Simulation summary

Crystal; Symmetry; Method; CIE L*; CIELAB a*; CIELAB b*; CIELAB chroma C*
FeNi; #12; r²SCAN; 83; 1; 3; 3
La₅Zn₂In₅; #12; r²SCAN; 81; 0.00; 2; 2
Mg₃Ni₂In; #227; r²SCAN; 85; 3; 4; 5
Cu2Sn3; R-3c; r²SCAN; 93; -1; 2; 2
ScTaCoRu; P4mm; r²SCAN; 76; -1; -3; 3
YAl6; P4/nbm; r²SCAN; 85; 0.00; -5; 5
SrIrGa₃Al; #51; r²SCAN; 79; 0.00; -1; 1
Sr₂IrPdGa₄; #38; r²SCAN; 79; 3; 18; 18
La₂Rh₆Sb; #12; r²SCAN; 80; 3; 6; 6
Sr5Ga4; C2/m; r²SCAN; 76; 2; 3; 4
Ni₆CuAl₅; #71; r²SCAN; 72; 2; 8; 8
La2AuGa10; I4/mmm; r²SCAN; 83; 1; -2; 2